{"compound": "wurtzite AlN", "system": "N vacancy neighboring a Sc atom occupying an Al lattice site, charge -2, spin 1/2, about C1 symmetry, nucleus: Al with 3 N at 1.95 to 1.98 Å, 2.77 Å from the atom with the most spin", "method": "PBEsol on HSE06 geometries", "remark": "the isotropic part lacks core polarization", "a_iso(²⁷Al) [MHz]": 306, "axial part b of the aluminum-27 hyperfine interaction (A∥ = A_iso + 2b) [MHz]": 16.0}
{"compound": "corundum (Al2O3)", "system": "La atom occupying an Al lattice site neighboring a C atom occupying an O lattice site, charge +1, spin 1/2, about C1 symmetry, nucleus: Al with 4 O at 1.75 to 2.14 Å and 1 C at 1.94 Å, 1.94 Å from the atom with the most spin", "method": "DD-PBE0 on HSE06 geometries", "remark": "this charge is never the stable one; the isotropic part lacks core polarization", "a_iso(²⁷Al) [MHz]": 85.3, "axial part b of the aluminum-27 hyperfine interaction (A∥ = A_iso + 2b) [MHz]": 8.46}